Relaxed structures from a DFT study of interstitial B at the Si core of the basal 30° Shockley partial in SiC (P63mc)

They can include metastable forms and reference structures, such as a clean host or a free molecule. Learned potentials proposed many of the starting structures, and made any amorphous part.

The defect in the perfect supercell (BC448Si448, charge +1), relaxed in r2SCAN:
897
Lattice="18.6574 -20.1532 -1.5388 18.6574 20.1532 1.5388 0 0 12.3107" pbc="T T T"
Si 17.762 -17.628 0
C 17.77 -15.736 0
Si 15.989 -15.112 0
Si 21.32 -15.101 0
C 15.992 -13.226 0
C 21.323 -13.22 0
Si 14.213 -12.595 0
Si 19.543 -12.588 0
Si 24.878 -12.586 0
C 14.215 -10.701 0
C 19.545 -10.697 0
C 24.877 -10.696 0
Si 10.661 -10.081 0
Si 15.99 -10.075 0
Si 21.322 -10.071 0
Si 26.655 -10.072 0
C 10.661 -8.192 0
C 15.991 -8.188 0
C 21.322 -8.185 0
C 26.654 -8.186 0
Si 7.111 -7.572 0
Si 12.437 -7.559 0
Si 17.767 -7.555 0
Si 23.099 -7.553 0
Si 28.431 -7.555 0
C 7.114 -5.68 -0.001
C 12.436 -5.663 0
C 17.767 -5.662 0
C 23.099 -5.661 0
C 28.431 -5.662 0
Si 5.338 -5.074 -0.011
Si 10.659 -5.043 0.001
Si 15.99 -5.039 0
Si 21.322 -5.037 0
Si 26.654 -5.037 0
Si 31.984 -5.04 0
C 5.353 -3.199 -0.038
C 15.989 -3.15 0
C 31.985 -3.151 0
C 10.653 -3.15 0.001
C 21.322 -3.15 0
C 26.654 -3.15 0
Si 8.87 -2.533 0.009
Si 14.213 -2.521 0.001
Si 19.545 -2.519 0
Si 24.877 -2.519 0
Si 30.207 -2.52 0
C 8.856 -0.626 0.008
C 14.21 -0.625 0.001
C 19.544 -0.625 0
C 24.877 -0.625 0
C 30.209 -0.625 0
C 35.536 -0.626 -0.002
Si 10.655 -0.001 0.005
Si 15.99 -0.002 0
Si 21.322 -0.002 0
Si 26.654 -0.002 0
Si 31.984 -0.001 -0.001
Si 3.594 -2.562 0.069
C 3.599 -0.629 0.076
C 18.657 -18.262 1.539
Si 20.42 -17.608 1.55
C 15.105 -15.739 1.539
C 20.434 -15.727 1.541
Si 18.651 -15.106 1.54
C 13.327 -13.228 1.539
C 18.657 -13.222 1.539
C 23.988 -13.219 1.539
Si 16.877 -12.592 1.539
Si 22.211 -12.586 1.539
C 11.55 -10.703 1.539
C 16.88 -10.699 1.539
C 22.211 -10.696 1.539
Si 13.325 -10.078 1.539
Si 18.656 -10.073 1.539
Si 23.988 -10.071 1.539
C 7.998 -8.2 1.539
C 13.326 -8.189 1.539
C 18.657 -8.186 1.539
C 23.988 -8.185 1.539
C 29.319 -8.187 1.539
Si 9.772 -7.563 1.539
Si 15.102 -7.557 1.539
Si 20.433 -7.554 1.539
Si 25.765 -7.554 1.539
C 9.771 -5.667 1.539
C 15.101 -5.662 1.539
C 20.433 -5.661 1.539
C 25.765 -5.661 1.539
C 31.097 -5.662 1.539
Si 7.993 -5.046 1.539
Si 13.325 -5.04 1.539
Si 18.656 -5.038 1.539
Si 23.988 -5.037 1.539
Si 29.319 -5.038 1.539
C 7.971 -3.154 1.539
C 13.322 -3.151 1.539
C 29.32 -3.15 1.539
C 18.655 -3.15 1.539
C 23.988 -3.15 1.539
Si 6.141 -2.563 1.539
Si 11.545 -2.524 1.539
Si 16.879 -2.52 1.539
Si 22.211 -2.519 1.539
Si 27.542 -2.519 1.539
Si 32.872 -2.521 1.539
B 4.443 -1.065 1.539
C 0.864 -0.633 1.539
C 6.127 -0.63 1.539
C 11.541 -0.626 1.539
C 16.878 -0.625 1.539
C 22.211 -0.625 1.539
C 27.543 -0.625 1.539
C 32.874 -0.625 1.539
Si 7.994 0.019 1.539
Si 13.324 -0.002 1.539
Si 18.656 -0.002 1.539
Si 23.988 -0.002 1.539
Si 29.319 -0.002 1.539
Si 34.645 -0.001 1.539
Si 2.554 0.085 1.539
C 2.658 1.923 1.539
C 7.987 1.897 1.539
C 13.323 1.887 1.539
C 18.655 1.886 1.539
C 23.988 1.886 1.539
C 29.32 1.886 1.539
C 34.65 1.888 1.539
Si 4.442 2.542 1.539
Si 9.779 2.525 1.539
Si 15.103 2.518 1.539
Si 20.433 2.517 1.539
Si 25.765 2.517 1.539
Si 31.095 2.518 1.539
C 4.443 4.423 1.539
C 9.772 4.417 1.539
C 15.102 4.412 1.539
C 20.433 4.411 1.539
C 25.765 4.411 1.539
C 31.097 4.412 1.539
Si 13.327 5.038 1.539
Si 18.657 5.035 1.539
Si 23.988 5.033 1.539
Si 29.318 5.035 1.539
Si 8.002 5.052 1.539
C 7.997 6.934 1.539
C 13.326 6.926 1.539
C 18.656 6.923 1.539
C 23.988 6.921 1.539
C 29.32 6.923 1.539
Si 11.552 7.56 1.539
Si 16.88 7.555 1.539
Si 22.211 7.551 1.539
Si 27.542 7.552 1.539
C 16.879 9.449 1.539
C 22.211 9.445 1.538
C 27.543 9.447 1.538
C 11.55 9.453 1.539
Si 13.328 10.076 1.539
Si 18.657 10.07 1.539
Si 23.988 10.067 1.539
C 13.327 11.965 1.539
C 18.656 11.958 1.538
C 23.989 11.955 1.538
Si 15.104 12.594 1.539
Si 20.433 12.582 1.536
C 15.104 14.489 1.539
C 20.431 14.474 1.534
Si 18.657 15.105 1.537
C 18.652 17 1.535
Si 16.877 17.628 1.536
Si 3.594 -2.562 3.009
C 3.6 -0.629 3.001
Si 17.764 -17.63 3.08
C 17.77 -15.737 3.078
Si 15.989 -15.113 3.078
Si 21.321 -15.101 3.081
C 15.992 -13.226 3.078
C 21.323 -13.219 3.078
Si 14.214 -12.595 3.078
Si 19.544 -12.589 3.078
Si 24.879 -12.587 3.079
C 14.215 -10.701 3.078
C 19.545 -10.698 3.078
C 24.877 -10.696 3.078
Si 10.661 -10.081 3.078
Si 15.991 -10.075 3.078
Si 21.322 -10.072 3.078
Si 26.655 -10.072 3.078
C 10.661 -8.192 3.078
C 15.991 -8.188 3.078
C 21.322 -8.186 3.078
C 26.654 -8.186 3.078
Si 7.111 -7.572 3.078
Si 12.437 -7.559 3.078
Si 17.768 -7.556 3.078
Si 23.099 -7.554 3.078
Si 28.431 -7.555 3.078
C 7.114 -5.68 3.079
C 12.436 -5.663 3.078
C 17.767 -5.662 3.078
C 23.099 -5.661 3.078
C 28.431 -5.662 3.078
Si 5.338 -5.074 3.089
Si 10.659 -5.043 3.077
Si 15.99 -5.039 3.078
Si 21.322 -5.037 3.078
Si 26.654 -5.037 3.078
Si 31.984 -5.04 3.078
C 5.353 -3.199 3.116
C 10.653 -3.15 3.077
C 15.989 -3.15 3.078
C 31.985 -3.151 3.078
C 21.322 -3.15 3.078
C 26.654 -3.15 3.078
Si 8.87 -2.533 3.069
Si 14.213 -2.521 3.078
Si 19.545 -2.519 3.078
Si 24.877 -2.519 3.078
Si 30.207 -2.52 3.078
C 8.856 -0.626 3.07
C 14.21 -0.625 3.077
C 19.544 -0.625 3.078
C 24.877 -0.625 3.078
C 30.209 -0.625 3.078
C 35.536 -0.626 3.079
Si 10.655 -0.001 3.073
Si 15.99 -0.002 3.078
Si 21.322 -0.002 3.078
Si 26.654 -0.002 3.078
Si 31.984 -0.001 3.078
Si 37.298 0.002 3.085
C 5.335 1.923 3.085
C 10.656 1.888 3.077
C 15.989 1.887 3.078
C 21.322 1.886 3.078
C 26.654 1.886 3.078
C 31.985 1.887 3.078
Si 7.125 2.546 3.084
Si 12.439 2.519 3.078
Si 17.768 2.517 3.078
Si 23.099 2.516 3.078
Si 28.43 2.517 3.078
Si 33.759 2.52 3.078
C 7.11 4.427 3.079
C 12.437 4.413 3.078
C 17.767 4.411 3.078
C 23.099 4.41 3.078
C 28.431 4.411 3.078
Si 10.664 5.042 3.079
Si 15.992 5.036 3.078
Si 21.322 5.033 3.078
Si 26.653 5.034 3.078
Si 31.983 5.037 3.078
Si 5.333 5.053 3.08
C 10.661 6.928 3.078
C 15.991 6.924 3.078
C 21.322 6.922 3.078
C 26.654 6.922 3.078
Si 8.887 7.565 3.078
Si 14.216 7.557 3.078
Si 19.546 7.552 3.078
Si 24.876 7.551 3.078
Si 30.206 7.555 3.078
C 19.545 9.447 3.078
C 24.877 9.445 3.078
C 8.885 9.456 3.078
C 14.215 9.451 3.078
Si 10.663 10.079 3.078
Si 15.992 10.073 3.078
Si 21.323 10.067 3.078
Si 26.654 10.067 3.078
C 15.992 11.963 3.078
C 21.322 11.956 3.078
Si 12.439 12.596 3.078
Si 17.769 12.59 3.078
Si 23.1 12.582 3.078
C 17.769 14.487 3.078
C 23.1 14.479 3.078
Si 15.992 15.111 3.078
Si 21.31 15.08 3.078
C 15.992 17.002 3.078
C 21.278 16.955 3.078
Si 19.532 17.606 3.078
Si 5.387 0.086 3.174
C 18.663 -18.266 4.615
Si 20.432 -17.628 4.621
C 15.105 -15.74 4.617
C 20.436 -15.736 4.616
Si 18.655 -15.111 4.617
C 13.327 -13.228 4.617
C 18.658 -13.225 4.617
C 23.989 -13.22 4.617
Si 16.879 -12.593 4.617
Si 22.211 -12.587 4.617
C 11.55 -10.703 4.617
C 16.88 -10.7 4.616
C 22.211 -10.696 4.617
Si 13.326 -10.078 4.617
Si 18.656 -10.073 4.617
Si 23.988 -10.071 4.617
C 7.998 -8.196 4.618
C 13.326 -8.189 4.617
C 18.657 -8.187 4.617
C 23.988 -8.185 4.616
C 29.319 -8.187 4.617
Si 9.773 -7.563 4.617
Si 15.102 -7.557 4.617
Si 20.433 -7.554 4.617
Si 25.765 -7.554 4.617
C 9.774 -5.666 4.618
C 15.102 -5.663 4.617
C 20.433 -5.661 4.616
C 25.765 -5.661 4.617
C 31.097 -5.663 4.617
Si 7.998 -5.049 4.617
Si 13.325 -5.04 4.616
Si 18.656 -5.038 4.616
Si 23.988 -5.037 4.617
Si 29.319 -5.038 4.617
C 8.002 -3.154 4.621
C 13.323 -3.151 4.616
C 18.655 -3.15 4.616
C 29.32 -3.15 4.617
C 23.988 -3.15 4.617
Si 6.227 -2.548 4.627
Si 11.546 -2.523 4.615
Si 16.879 -2.52 4.616
Si 22.21 -2.519 4.617
Si 27.542 -2.519 4.617
Si 32.872 -2.521 4.618
C 0.911 -0.626 4.599
C 6.231 -0.632 4.638
C 11.539 -0.625 4.613
C 16.878 -0.625 4.616
C 22.21 -0.625 4.617
C 27.543 -0.625 4.617
C 32.875 -0.625 4.618
Si 2.667 0.019 4.618
Si 8.011 0.003 4.627
Si 13.323 -0.002 4.614
Si 18.656 -0.002 4.616
Si 23.988 -0.002 4.617
Si 29.32 -0.002 4.617
Si 34.647 -0.001 4.619
C 2.671 1.897 4.61
C 7.997 1.892 4.618
C 13.323 1.887 4.616
C 18.655 1.886 4.616
C 23.988 1.886 4.617
C 29.32 1.886 4.617
C 34.651 1.888 4.617
Si 4.441 2.547 4.633
Si 9.779 2.524 4.619
Si 15.103 2.518 4.616
Si 20.433 2.517 4.617
Si 25.765 2.517 4.617
Si 31.095 2.518 4.617
C 4.443 4.428 4.619
C 9.773 4.417 4.617
C 15.102 4.412 4.617
C 20.433 4.411 4.617
C 25.765 4.411 4.617
C 31.097 4.412 4.617
Si 8.001 5.049 4.62
Si 13.328 5.038 4.617
Si 18.657 5.035 4.617
Si 23.988 5.033 4.617
Si 29.318 5.035 4.617
C 7.997 6.932 4.617
C 13.326 6.926 4.617
C 18.656 6.923 4.617
C 23.988 6.921 4.617
C 29.32 6.923 4.617
Si 11.552 7.56 4.617
Si 16.88 7.555 4.617
Si 22.211 7.551 4.617
Si 27.542 7.552 4.617
C 16.879 9.449 4.617
C 22.211 9.445 4.617
C 27.543 9.447 4.617
C 11.55 9.453 4.617
Si 13.328 10.076 4.617
Si 18.657 10.07 4.617
Si 23.988 10.067 4.617
C 13.327 11.965 4.617
C 18.656 11.958 4.617
C 23.989 11.955 4.617
Si 15.104 12.594 4.617
Si 20.433 12.582 4.62
C 15.104 14.489 4.617
C 20.431 14.474 4.622
Si 18.657 15.105 4.618
C 18.652 17 4.62
Si 16.877 17.628 4.619
Si 3.556 -2.535 6.142
C 3.562 -0.626 6.138
C 21.337 17 6.136
Si 19.562 17.62 6.148
Si 17.769 -17.633 6.155
C 17.771 -15.74 6.155
Si 15.991 -15.114 6.155
Si 21.323 -15.107 6.155
C 15.993 -13.227 6.155
C 21.323 -13.223 6.155
Si 14.214 -12.596 6.155
Si 19.545 -12.591 6.155
Si 24.879 -12.587 6.155
C 14.215 -10.702 6.155
C 19.546 -10.699 6.155
C 24.877 -10.696 6.155
Si 10.661 -10.081 6.156
Si 15.991 -10.076 6.155
Si 21.322 -10.072 6.155
Si 26.655 -10.072 6.155
C 10.662 -8.191 6.156
C 15.991 -8.188 6.155
C 21.322 -8.186 6.155
C 26.654 -8.186 6.155
Si 7.108 -7.566 6.155
Si 12.438 -7.56 6.156
Si 17.768 -7.556 6.155
Si 23.099 -7.554 6.155
Si 28.431 -7.555 6.155
C 7.108 -5.668 6.156
C 12.438 -5.664 6.156
C 17.767 -5.662 6.155
C 23.099 -5.661 6.155
C 28.431 -5.662 6.155
Si 5.331 -5.051 6.156
Si 10.662 -5.043 6.156
Si 15.991 -5.039 6.155
Si 21.322 -5.037 6.155
Si 26.654 -5.037 6.155
Si 31.985 -5.04 6.156
C 5.333 -3.155 6.161
C 10.663 -3.152 6.157
C 15.99 -3.15 6.155
C 31.986 -3.151 6.156
C 21.321 -3.15 6.155
C 26.654 -3.15 6.155
Si 8.89 -2.526 6.157
Si 14.214 -2.521 6.155
Si 19.544 -2.519 6.155
Si 24.876 -2.519 6.155
Si 30.208 -2.52 6.156
C 8.887 -0.626 6.158
C 14.21 -0.625 6.154
C 19.544 -0.625 6.155
C 24.877 -0.625 6.155
C 30.21 -0.625 6.156
C 35.55 -0.625 6.151
Si 0.009 -0.002 6.154
Si 5.334 0.003 6.17
Si 10.666 -0.001 6.157
Si 15.99 -0.002 6.155
Si 21.322 -0.002 6.155
Si 26.654 -0.002 6.155
Si 31.986 -0.001 6.157
C 5.333 1.892 6.156
C 10.661 1.888 6.156
C 15.99 1.887 6.155
C 21.322 1.886 6.155
C 26.654 1.886 6.155
C 31.986 1.887 6.156
Si 7.112 2.528 6.159
Si 12.441 2.52 6.156
Si 17.768 2.517 6.155
Si 23.099 2.516 6.155
Si 28.43 2.517 6.155
Si 33.76 2.519 6.156
C 7.108 4.419 6.156
C 12.438 4.414 6.156
C 17.767 4.411 6.155
C 23.099 4.41 6.155
C 28.431 4.411 6.155
Si 10.665 5.042 6.156
Si 15.992 5.036 6.155
Si 21.322 5.034 6.155
Si 26.653 5.034 6.155
Si 31.983 5.037 6.156
Si 5.335 5.051 6.159
C 10.662 6.928 6.156
C 15.991 6.925 6.155
C 21.322 6.922 6.155
C 26.654 6.922 6.156
Si 8.887 7.564 6.156
Si 14.216 7.557 6.155
Si 19.545 7.553 6.155
Si 24.877 7.551 6.155
Si 30.207 7.555 6.155
C 19.545 9.447 6.156
C 24.877 9.446 6.156
C 8.885 9.456 6.156
C 14.215 9.451 6.155
Si 10.663 10.079 6.155
Si 15.992 10.074 6.155
Si 21.322 10.066 6.156
Si 26.654 10.068 6.156
C 15.992 11.963 6.156
C 21.322 11.954 6.157
Si 12.439 12.596 6.155
Si 17.769 12.591 6.156
Si 23.098 12.581 6.158
C 17.769 14.488 6.157
C 23.098 14.473 6.161
Si 15.992 15.111 6.156
Si 21.326 15.107 6.153
C 15.992 17.002 6.157
C 18.662 -18.266 7.696
Si 20.432 -17.628 7.69
C 15.105 -15.74 7.694
C 20.436 -15.736 7.694
Si 18.655 -15.111 7.693
C 13.327 -13.228 7.694
C 18.658 -13.225 7.694
C 23.989 -13.22 7.693
Si 16.879 -12.593 7.694
Si 22.211 -12.587 7.693
C 11.55 -10.703 7.694
C 16.88 -10.7 7.694
C 22.211 -10.697 7.694
Si 13.326 -10.078 7.694
Si 18.656 -10.073 7.694
Si 23.988 -10.071 7.694
C 7.997 -8.193 7.694
C 13.327 -8.19 7.694
C 18.657 -8.187 7.694
C 23.988 -8.185 7.694
C 29.319 -8.187 7.694
Si 9.773 -7.562 7.694
Si 15.103 -7.558 7.694
Si 20.433 -7.554 7.694
Si 25.765 -7.554 7.694
C 9.773 -5.666 7.694
C 15.103 -5.663 7.694
C 20.433 -5.661 7.694
C 25.765 -5.661 7.694
C 31.096 -5.663 7.694
Si 7.997 -5.046 7.694
Si 13.327 -5.041 7.694
Si 18.656 -5.038 7.694
Si 23.988 -5.037 7.694
Si 29.319 -5.038 7.694
C 7.997 -3.152 7.694
C 13.327 -3.152 7.694
C 18.655 -3.15 7.694
C 29.32 -3.15 7.694
C 23.988 -3.15 7.694
Si 6.22 -2.529 7.694
Si 11.553 -2.522 7.694
Si 16.878 -2.52 7.694
Si 22.21 -2.519 7.694
Si 27.542 -2.519 7.694
Si 32.876 -2.521 7.694
C 0.897 -0.627 7.694
C 6.221 -0.627 7.694
C 11.55 -0.626 7.694
C 16.876 -0.625 7.694
C 22.21 -0.625 7.694
C 27.543 -0.625 7.694
C 32.881 -0.625 7.694
Si 2.665 -0.001 7.694
Si 8.001 0 7.694
Si 13.328 -0.001 7.694
Si 18.655 -0.002 7.694
Si 23.988 -0.002 7.694
Si 29.319 -0.002 7.694
Si 34.657 -0.002 7.694
C 2.67 1.888 7.694
C 7.997 1.889 7.694
C 13.325 1.887 7.694
C 18.655 1.886 7.694
C 23.988 1.886 7.694
C 29.32 1.887 7.694
C 34.654 1.887 7.694
Si 4.444 2.529 7.694
Si 9.777 2.523 7.694
Si 15.104 2.519 7.694
Si 20.433 2.517 7.694
Si 25.765 2.517 7.694
Si 31.095 2.518 7.694
C 4.444 4.419 7.694
C 9.773 4.416 7.694
C 15.103 4.413 7.694
C 20.433 4.411 7.694
C 25.765 4.411 7.694
C 31.096 4.412 7.694
Si 8 5.045 7.694
Si 13.328 5.039 7.694
Si 18.657 5.035 7.694
Si 23.988 5.033 7.694
Si 29.318 5.035 7.694
C 7.997 6.931 7.694
C 13.327 6.926 7.694
C 18.657 6.923 7.694
C 23.988 6.921 7.694
C 29.32 6.924 7.694
Si 11.552 7.56 7.694
Si 16.881 7.555 7.694
Si 22.211 7.551 7.694
Si 27.542 7.553 7.694
C 22.212 9.446 7.695
C 27.543 9.447 7.695
C 11.55 9.453 7.694
C 16.88 9.45 7.694
Si 13.328 10.076 7.694
Si 18.658 10.072 7.694
Si 23.989 10.067 7.695
C 13.327 11.965 7.694
C 18.658 11.962 7.694
C 23.989 11.956 7.696
Si 15.104 12.594 7.694
Si 20.435 12.59 7.694
C 15.105 14.49 7.695
C 20.437 14.487 7.694
Si 18.661 15.11 7.694
C 18.665 17.004 7.691
Si 16.886 17.63 7.693
Si 17.764 -17.63 9.23
C 17.77 -15.737 9.232
Si 15.989 -15.113 9.232
Si 21.321 -15.101 9.23
C 15.992 -13.226 9.233
C 21.323 -13.22 9.232
Si 14.214 -12.595 9.233
Si 19.544 -12.589 9.232
Si 24.879 -12.587 9.232
C 14.215 -10.701 9.233
C 19.545 -10.698 9.233
C 24.877 -10.696 9.233
Si 10.661 -10.081 9.233
Si 15.991 -10.076 9.233
Si 21.322 -10.072 9.233
Si 26.655 -10.072 9.233
C 10.662 -8.191 9.233
C 15.991 -8.188 9.233
C 21.322 -8.186 9.233
C 26.654 -8.186 9.233
Si 7.108 -7.566 9.233
Si 12.438 -7.56 9.233
Si 17.768 -7.556 9.233
Si 23.099 -7.554 9.233
Si 28.431 -7.555 9.233
C 7.108 -5.668 9.233
C 12.438 -5.664 9.233
C 17.767 -5.662 9.233
C 23.099 -5.661 9.233
C 28.431 -5.662 9.233
Si 5.331 -5.051 9.233
Si 10.662 -5.043 9.233
Si 15.991 -5.039 9.233
Si 21.322 -5.037 9.233
Si 26.654 -5.037 9.233
Si 31.985 -5.04 9.233
C 5.333 -3.155 9.228
C 10.663 -3.152 9.232
C 15.99 -3.15 9.234
C 31.986 -3.151 9.232
C 21.321 -3.15 9.233
C 26.654 -3.15 9.233
Si 3.556 -2.535 9.246
Si 8.89 -2.526 9.232
Si 14.214 -2.521 9.234
Si 19.544 -2.519 9.233
Si 24.876 -2.519 9.233
Si 30.208 -2.52 9.232
C 8.887 -0.626 9.231
C 14.21 -0.625 9.235
C 19.544 -0.625 9.233
C 24.877 -0.625 9.233
C 30.21 -0.625 9.232
C 35.55 -0.625 9.237
Si 0.009 -0.002 9.234
Si 5.334 0.003 9.219
Si 10.666 -0.001 9.232
Si 15.99 -0.002 9.234
Si 21.322 -0.002 9.233
Si 26.654 -0.002 9.233
Si 31.986 -0.001 9.232
C 5.333 1.892 9.232
C 10.661 1.888 9.233
C 15.99 1.887 9.233
C 21.322 1.886 9.233
C 26.654 1.886 9.233
C 31.986 1.887 9.232
Si 7.112 2.528 9.23
Si 12.441 2.52 9.233
Si 17.768 2.517 9.233
Si 23.099 2.516 9.233
Si 28.43 2.517 9.233
Si 33.76 2.519 9.232
C 7.108 4.419 9.233
C 12.438 4.414 9.233
C 17.767 4.411 9.233
C 23.099 4.41 9.233
C 28.431 4.411 9.233
Si 10.665 5.042 9.232
Si 15.992 5.036 9.233
Si 21.322 5.034 9.233
Si 26.653 5.034 9.233
Si 31.983 5.037 9.233
Si 5.335 5.051 9.23
C 10.662 6.928 9.233
C 15.991 6.925 9.233
C 21.322 6.922 9.233
C 26.654 6.922 9.233
Si 8.887 7.564 9.232
Si 14.216 7.557 9.233
Si 19.546 7.553 9.233
Si 24.877 7.551 9.233
Si 30.207 7.555 9.233
C 19.546 9.448 9.233
C 24.878 9.445 9.233
C 8.885 9.456 9.233
C 14.215 9.452 9.233
Si 10.663 10.079 9.233
Si 15.993 10.074 9.233
Si 21.323 10.069 9.233
Si 26.654 10.07 9.233
C 15.993 11.964 9.233
C 21.323 11.96 9.233
Si 12.439 12.596 9.233
Si 17.77 12.593 9.233
Si 23.1 12.587 9.233
C 17.772 14.49 9.233
C 23.101 14.485 9.233
Si 15.994 15.112 9.233
Si 21.324 15.109 9.233
C 15.998 17.003 9.233
C 21.33 17.005 9.233
Si 19.551 17.626 9.233
C 3.562 -0.626 9.25
C 18.657 -18.262 10.772
Si 20.42 -17.608 10.761
C 15.105 -15.739 10.772
C 20.434 -15.727 10.77
Si 18.651 -15.106 10.771
C 13.327 -13.228 10.772
C 18.657 -13.222 10.772
C 23.988 -13.219 10.772
Si 16.877 -12.592 10.772
Si 22.211 -12.586 10.771
C 11.55 -10.703 10.772
C 16.88 -10.699 10.772
C 22.211 -10.696 10.772
Si 13.326 -10.078 10.772
Si 18.656 -10.073 10.772
Si 23.988 -10.071 10.772
C 7.998 -8.196 10.77
C 13.326 -8.189 10.772
C 18.657 -8.186 10.772
C 23.988 -8.185 10.772
C 29.319 -8.187 10.772
Si 9.773 -7.563 10.772
Si 15.102 -7.557 10.772
Si 20.433 -7.554 10.772
Si 25.765 -7.554 10.772
C 9.774 -5.666 10.771
C 15.102 -5.663 10.772
C 20.433 -5.661 10.772
C 25.765 -5.661 10.772
C 31.097 -5.662 10.772
Si 7.998 -5.049 10.772
Si 13.325 -5.04 10.772
Si 18.656 -5.038 10.772
Si 23.988 -5.037 10.772
Si 29.319 -5.038 10.772
C 8.002 -3.154 10.767
C 13.323 -3.151 10.773
C 18.655 -3.15 10.772
C 29.32 -3.15 10.771
C 23.988 -3.15 10.772
Si 6.227 -2.548 10.762
Si 11.546 -2.523 10.774
Si 16.879 -2.52 10.772
Si 22.21 -2.519 10.772
Si 27.542 -2.519 10.772
Si 32.872 -2.521 10.77
C 0.911 -0.626 10.789
C 6.231 -0.632 10.751
C 11.539 -0.625 10.776
C 16.878 -0.625 10.772
C 22.21 -0.625 10.772
C 27.543 -0.625 10.772
C 32.875 -0.625 10.771
Si 2.667 0.019 10.77
Si 8.011 0.003 10.762
Si 13.323 -0.002 10.774
Si 18.656 -0.002 10.772
Si 23.988 -0.002 10.772
Si 29.32 -0.002 10.771
Si 34.647 -0.001 10.769
C 2.671 1.897 10.778
C 7.997 1.891 10.771
C 13.323 1.887 10.773
C 18.655 1.886 10.772
C 23.988 1.886 10.772
C 29.32 1.886 10.772
C 34.651 1.888 10.771
Si 4.441 2.546 10.755
Si 9.779 2.524 10.77
Si 15.103 2.518 10.772
Si 20.433 2.517 10.772
Si 25.765 2.517 10.772
Si 31.095 2.518 10.771
C 4.443 4.428 10.77
C 9.773 4.417 10.771
C 15.102 4.412 10.772
C 20.433 4.411 10.772
C 25.765 4.411 10.772
C 31.097 4.412 10.772
Si 8.001 5.049 10.768
Si 13.328 5.038 10.772
Si 18.657 5.035 10.772
Si 23.988 5.033 10.772
Si 29.318 5.035 10.772
C 7.997 6.932 10.771
C 13.326 6.926 10.772
C 18.657 6.923 10.772
C 23.988 6.921 10.772
C 29.32 6.924 10.772
Si 11.552 7.56 10.772
Si 16.881 7.555 10.772
Si 22.211 7.551 10.771
Si 27.542 7.553 10.772
C 22.212 9.446 10.771
C 27.543 9.447 10.771
C 11.55 9.453 10.772
C 16.88 9.45 10.772
Si 13.328 10.076 10.772
Si 18.658 10.072 10.772
Si 23.989 10.067 10.771
C 13.327 11.965 10.772
C 18.658 11.962 10.771
C 23.989 11.956 10.771
Si 15.104 12.594 10.771
Si 20.435 12.59 10.772
C 15.105 14.49 10.771
C 20.437 14.487 10.772
Si 18.661 15.11 10.772
C 18.665 17.004 10.775
Si 16.886 17.63 10.773
Si 5.386 0.086 12.215
Si 37.298 0.002 12.303
C 5.335 1.923 12.304
C 10.656 1.888 12.311
C 15.989 1.887 12.311
C 21.322 1.886 12.311
C 26.654 1.886 12.311
C 31.985 1.887 12.31
Si 7.125 2.546 12.304
Si 12.439 2.519 12.311
Si 17.768 2.517 12.311
Si 23.099 2.516 12.311
Si 28.43 2.517 12.311
Si 33.759 2.52 12.31
C 7.11 4.427 12.31
C 12.437 4.413 12.311
C 17.767 4.412 12.311
C 23.099 4.41 12.311
C 28.431 4.411 12.311
Si 10.664 5.042 12.31
Si 15.992 5.036 12.311
Si 21.322 5.034 12.311
Si 26.653 5.034 12.311
Si 31.983 5.037 12.311
Si 5.333 5.053 12.309
C 10.661 6.928 12.311
C 15.991 6.924 12.311
C 21.322 6.922 12.31
C 26.654 6.922 12.31
Si 8.887 7.565 12.31
Si 14.216 7.557 12.311
Si 19.545 7.553 12.31
Si 24.877 7.551 12.31
Si 30.206 7.555 12.311
C 19.545 9.447 12.31
C 24.877 9.446 12.31
C 8.885 9.456 12.31
C 14.215 9.451 12.311
Si 10.663 10.079 12.311
Si 15.992 10.074 12.311
Si 21.322 10.066 12.31
Si 26.654 10.068 12.31
C 15.992 11.963 12.31
C 21.322 11.954 12.309
Si 12.439 12.596 12.311
Si 17.769 12.591 12.31
Si 23.098 12.581 12.308
C 17.769 14.488 12.309
C 23.098 14.473 12.305
Si 15.992 15.111 12.31
Si 21.326 15.107 12.313
C 15.992 17.002 12.309
C 21.337 17 12.33
Si 19.562 17.62 12.318
